First-principles data

Crystal  Symmetry  System  Theory  Result
Mg2CdZnTe4  #8  -1.5% uniaxial strain along [001]  MACE-MPA-0 (machine-learned potential)  atomic volume 33.9 Å³/atom
Cu2MnTiS4  #42  -  hybrid DFT (HSE06)  maximum local spin moment 4.451 Bohr magnetons
SiC2N4  #224  +1% biaxial strain in the (001) plane  hybrid DFT (HSE06)  D_calc 1.231 g/cm^3; mean nearest-neighbor separation 1.267 Å; d_min(C–first shell) 1.199 Å; first-shell C bond distance (max.) 1.199 Å; strain along the (001) plane normal -2.098 %
AuCl3  #14  at 2 GPa  DFT (LDA)  conduction-band effective mass 1.67 m_e
NaMg2InSe4  #5  -  PET-MAD-S 1.6+D3(BJ) (machine-learned potential)  energy difference ΔE with respect to the I-42m ordered configuration 8.681 meV/atom
HfZrVSe6  R3  -  rev-vdW-DF2  atomic volume 23.2 Å³/atom
V6C3P  R3  -  WC  DOS near EF (about ±0.2 eV) 0.771 states/eV per atom
NaCuBrI  #156  -  hybrid DFT (HSE06)  atomic volume 31.8 Å³/atom
TiNi3Si2  #187  -  MACE-MPA-0 (machine-learned potential)  lowest optical phonon frequency at Γ (imaginary shown as negative) -162.0 1/cm
Fe2Ni  P-3m1  -2% biaxial strain in the (11-20) plane  DFT (LDA)  net magnetization 1.52 μB/atom
Cu3In  #225  -  r²SCAN+SOC  atomic volume 13.8 Å³/atom
Al5GaN5As  #1  +2.4% biaxial strain in the (001) plane  DFT (r2SCAN)  strain energy Es 12.67 meV/atom; average in-plane stress (tensile positive) 6.789 GPa